Y–In pair (neutral atoms, isolated), lowest-energy state found, separate α and β spatial orbitals by scalar-relativistic ωB97M-V (remark: unlike r2SCAN's) -> number of spin-up minus spin-down electrons with the atoms 0.3 Å apart 2, number of spin-up minus spin-down electrons with the atoms 0.8 Å apart 0.00, number of spin-up minus spin-down electrons with the atoms 1.4 Å apart 0.00, number of spin-up minus spin-down electrons with the atoms 1.8 Å apart 0.00
wurtzite AlN alloyed with Mg at 8.33% of the metal sites and O at 8.33% of the non-metal sites, relaxed lattice parameters and positions (zero stress), one Al44Mg4N44O4 SQS, no configurational averaging by HSE06 -> v_L along c at constant D 10.78 km/s
diamond cubic Si (Fd-3m), interstitial Au, net spin 1 μB at charge 0 and 0 μB at charge -1, in a metastable form at charge 0 by HSE06 (remark: one charge is never the lowest (negative U)) -> mass-weighted displacement ΔQ between charge states 0 and -1 23.65 amu^½ Å, maximum displacement of any atom between the q = 0 and q = -1 geometries 1.58 angstrom
monoclinic InGaZnO4 (No. 10), silicon-zinc pair (Si_Ga–Zn_Ga), chemically ordered cations, lowest-energy relaxed structure in each charge state by r2SCAN (remark: not checked against measurements) -> defect relaxation volume for q = 0 -0.2 Å3, rate of change of formation energy with (001) in-plane biaxial tensile strain at charge 0 82 meV/%, strain derivative of the defect formation energy under uniaxial tension along [100], charge state 0 34 meV/%
Σ3(55-7)/(-1-13)[1-10] asymmetric tilt GB in diamond cubic C by PBEsol (remark: not checked against measurements; a lower structure may exist; may depend on the cell's size) -> grain boundary energy per unit area 2.438 J m-2
monoclinic (P21/c) HfO2 with Al on 6.25% of the cation sites and Ta on 6.25% of the cation sites, clamped to the polar phase's (001) plane at +2% biaxial strain, in its own lowest orientation, one quasi-random Hf28Al2Ta2O64 cell by LDA (remark: not checked against measurements) -> min(a_pc, b_pc, c_pc) 5.035 angstrom, intermediate pseudocubic lattice constant 5.040 angstrom, maximum pseudocubic lattice parameter 5.282 angstrom
elementary step SiH* → H* + Si* on the Si-terminated TaSi2(10-12) slab by optB88-vdW//rev-vdW-DF2 (remark: the same calculation in rev-vdW-DF2 missed its lab check) -> E_a from the adsorbed reactant 0.54 eV
(101)-oriented α-cristobalite SiO2 with a single-silanol surface concentration of 4.9 × 10¹⁴ cm⁻², N atom (in C6H19AlN3; bonded to 2 C and Al) of reacted Al(NMe2)3 (turned into C6H19AlN3 (with H from the slab, on O)), surface coverage 0.61 nm⁻² by HSE06 ΔSCF on r2SCAN+rVV10 geometries (remark: not checked against measurements; other products may be lower) -> N 1s core-level shift vs. N bonded to 2 C and Al in gaseous tris(dimethylamido)aluminum -0.17 eV